DFT results

[revTPSS] MnRh₂WO₈ (Cmmm, no. 65): density of states within about 0.4 eV of the Fermi level = 0.411 states/eV per atom, spin polarisation near the Fermi level = 20.49 %, largest spin moment on one atom = 2.800 μB
[mBEEF] UPdBi₂ (P4/nmm, no. 129): density of states within about 0.4 eV of the Fermi level = 0.741 states/eV per atom, largest spin moment on one atom = 2.456 μB
[rev-vdW-DF2] Ru₂CuAl₆ (C2/m, no. 12), Immm configuration: density of states within about 0.4 eV of the Fermi level = 0.477 states/eV per atom
[DFT-r2SCAN] ScRhCoSi2 (C2): density of states within about 0.4 eV of the Fermi level = 0.463 states/eV per atom
[EV93] VCoSi (Pnma, no. 62): density of states within about 0.4 eV of the Fermi level = 0.714 states/eV per atom
[DFT-r2SCAN] ZrFeCoSi (P4₂22, no. 93), keeping the TiFeCoSi lattice: density of states within about 0.4 eV of the Fermi level = 0.718 states/eV per atom
[r²SCAN-L] NbMoSe₄ (P3̄m1, no. 164): density of states within about 0.4 eV of the Fermi level = 0.401 states/eV per atom
[r²SCAN+D4] AsO₂ (Pmna, no. 53), at p = 6 GPa: density of states within about 0.4 eV of the Fermi level = 0.016 states/eV per atom
[mBEEF] Sn₅Se₇ (P3̄m1, no. 164), keeping the Sn₅Te₇ lattice: density of states within about 0.4 eV of the Fermi level = 0.398 states/eV per atom
[DFT-r2SCAN] In₅AlN₄P₂ (P3m1, no. 156), -1% [112̄0] uniaxial strain: density of states within about 0.4 eV of the Fermi level = 0.081 states/eV per atom, energy relative to the unstrained cell = 0.580 meV/atom, uniaxial stress, positive in tension = -0.972 GPa
[BLYP] Ti₂WCN₂ (I4mm, no. 107), at p = 8 GPa: density of states within about 0.4 eV of the Fermi level = 0.404 states/eV per atom
[r²SCAN+D3(BJ)] C₆H₈N₈Se₈ (C2/m, no. 12), at p = 3 GPa: density of states within about 0.4 eV of the Fermi level = 0.129 states/eV per atom
[DFT-r2SCAN] Y₃TiAl₂O₉ (P3̄m1, no. 164), keeping the La₃TiAl₂O₉ lattice: density of states within about 0.4 eV of the Fermi level = 0.258 states/eV per atom, spin polarisation near the Fermi level = 69.60 %, largest spin moment on one atom = 0.586 μB
[DFT-PBEsol] In₂GaSb₃ (C2/c, no. 15): density of states within about 0.4 eV of the Fermi level = 0.565 states/eV per atom, energy relative to the Immm order = -1.730 meV/atom
[HISS] Co6Zn2CdSi3 (Cmmm) (remark: doubtful: a missing or small moment may come from starting with too little spin, or none): density of states within about 0.4 eV of the Fermi level = 0.308 states/eV per atom
[rev-vdW-DF2] Sb₃Ga₃N₅As (P3m1, no. 156), (0001) biaxial strain, ε = +0.5%: density of states within about 0.4 eV of the Fermi level = 0.256 states/eV per atom, energy relative to the unstrained cell = 0.540 meV/atom, mean in-plane stress, positive in tension = 1.066 GPa
[MS2] PtMoO₄ (P2/c, no. 13): density of states within about 0.4 eV of the Fermi level = 0.400 states/eV per atom
[TASK] LaCoNb2O7Br (P4/mmm), +0.75% biaxial strain in the (001) plane: density of states within about 0.4 eV of the Fermi level = 0.243 states/eV per atom, spin polarisation near the Fermi level = -96.11 %, largest spin moment on one atom = 2.693 μB
[DFT-PBEsol] W2NiPt (I4/mmm): density of states within about 0.4 eV of the Fermi level = 0.815 states/eV per atom, energy relative to the Pmmm order = 12.09 meV/atom
[DFT-PBEsol] CsUZrTe₅ (Pmma, no. 51), +1.5% shear deformation between [001] and [010]: density of states within about 0.4 eV of the Fermi level = 0.885 states/eV per atom, spin polarisation near the Fermi level = 69.17 %, largest spin moment on one atom = 1.784 μB, energy relative to the unstrained cell = 0.235 meV/atom, shear stress = 0.150 GPa
[BLYP] Ti₆O (P3̄1c, no. 163): density of states within about 0.4 eV of the Fermi level = 0.882 states/eV per atom
[DFT-PBEsol] Fe4CoNi15 (P4/mmm), at 12 GPa: density of states within about 0.4 eV of the Fermi level = 0.967 states/eV per atom, spin polarisation near the Fermi level = -62.59 %, largest spin moment on one atom = 2.805 μB
[DFT-r2SCAN] Ba4BiO6 (R-3c), -2.4% biaxial strain in the (10-10) plane: density of states within about 0.4 eV of the Fermi level = 0.235 states/eV per atom, energy relative to the unstrained cell = 10.17 meV/atom, mean in-plane stress, positive in tension = -3.702 GPa
[DFT-PBEsol] Pt₇Ni (Fm3̄m, no. 225), without spin polarization: density of states within about 0.4 eV of the Fermi level = 1.657 states/eV per atom, energy relative to the ferromagnetic start = 66.74 meV per Ni atom
[DFT-HSE06] La₄Ni₆Au₂SiGe₇ (I4̄2m, no. 121), (001) biaxial strain, ε = -1%: density of states within about 0.4 eV of the Fermi level = 0.386 states/eV per atom, energy relative to the unstrained cell = 1.896 meV/atom, mean in-plane stress, positive in tension = -1.761 GPa
[DFT-PBEsol] Ag₅BiO₅ (C2/m, no. 12): density of states within about 0.4 eV of the Fermi level = 0.343 states/eV per atom
[DFT-r2SCAN] Fe₁₂NiPd₃ (Pm3̄m, no. 221), keeping the Fe₁₂Co₃Ni lattice: density of states within about 0.4 eV of the Fermi level = 0.714 states/eV per atom, spin polarisation near the Fermi level = -65.47 %, largest spin moment on one atom = 3.048 μB
[MGGAC] Sr₂HfNiO₆ (P4/mmm, no. 123), P4/mmm configuration, 67% heteroatomic pairs: density of states within about 0.4 eV of the Fermi level = 0.385 states/eV per atom
[BEEF-vdW] Sc₄AsTeSeS (Imma, no. 74), Imma configuration, 50% heteroatomic pairs: density of states within about 0.4 eV of the Fermi level = 0.511 states/eV per atom, energy relative to the P2/m order = 1.029 meV/atom
[optPBE-vdW] Hf₃ZrSe₃Te₅ (P3m1, no. 156), at p = 1 GPa: density of states within about 0.4 eV of the Fermi level = 0.259 states/eV per atom
[DFT-HSE06] Ir₂Ga₅ (C2/c, no. 15): density of states within about 0.4 eV of the Fermi level = 0.133 states/eV per atom
[DFT-PBEsol] Nb₄Ru₄CN₃ (Pmm2, no. 25): density of states within about 0.4 eV of the Fermi level = 0.673 states/eV per atom, energy relative to the I4mm order = -1.856 meV/atom